DFT-r2SCAN gives CaZrIr<sub>2</sub>Al (space group No. 119) a bare intraband plasma frequency ħω_p of 3.45 eV, an unscreened plasma energy (minimum over polarisation directions) of 3.35 eV, a lowest plasmon energy ħω_pl of 14.37 eV, a total solar absorptance of an opaque surface of 49 %, a T<sub>vis</sub> of a 10 nm film of 28 % and a width of the hyperbolic region of 0.00 eV.
r²SCAN+rVV10 gives Ba<sub>2</sub>Cu<sub>2</sub>Te<sub>2</sub>S (space group No. 12) a mean atoms-in-molecules (AIM) charge on Ba of 1.39 e, a mean atoms-in-molecules (AIM) charge on Cu of 0.26 e, a mean atoms-in-molecules (AIM) charge on Te of -1.02 e and a mean atoms-in-molecules (AIM) charge on S of -1.26 e.
DFT-HSE06 gives BaCaCdAs2 (space group Cmc21) a calculated direct gap E<sub>g</sub>^dir of 1.38 eV and a calculated band gap in the presence of spin-orbit coupling of 1.25 eV.
r²SCAN+rVV10 shifted to the HSE06 gap predicts that Cs2HgCl4 (space group Pnma) has a refractive index n (λ → ∞) of 1.72, an optical dielectric constant of 2.96, an index of refraction at 589 nm of 1.75, a double refraction at long wavelengths of 0.047, a Δn(589 nm) of 0.051 and a V<sub>d</sub> of 29.
DFT-r2SCAN gives Ba<sub>5</sub>B<sub>4</sub>TeO<sub>14</sub> (space group No. 128) an energy above the convex hull of 0.0 meV/atom, a cohesive energy of 5.95 eV/atom, a theoretical density of 5.22 g/cm3 and an E<sub>form</sub> (SOC) of -2.743 eV/atom.
DFT-r2SCAN gives RbCuCl<sub>3</sub> (space group No. 15) an elastic tensor component C<sub>46</sub> of -0.4 GPa.
r²SCAN+rVV10 gives C<sub>30</sub>H<sub>30</sub>CoN<sub>4</sub>O<sub>10</sub> (space group No. 2) an electron effective mass at 9° from the normal to the ac plane of 2.2 m0, an effective mass of electrons at an angle of 13° to the crystallographic c axis of 8.8 m0 and an effective mass of conduction electrons along a direction inclined 17° to the reciprocal lattice vector a* of 16 m0.
DFT-r2SCAN gives EuAg<sub>2</sub>SiS<sub>4</sub> (space group No. 23) an EFG tensor eigenvalue V<sub>zz</sub> for Ag of 12.0 ×10²¹ V/m², a η<sub>Q</sub>(Ag) of 0.80, an EFG tensor eigenvalue V<sub>zz</sub> for Eu of -8.68 ×10²¹ V/m², a η<sub>Q</sub>(Eu) of 0.07, a magnitude of the Eu quadrupole coupling constant of 190 MHz and a highest Eu NQR frequency of 56.8 MHz.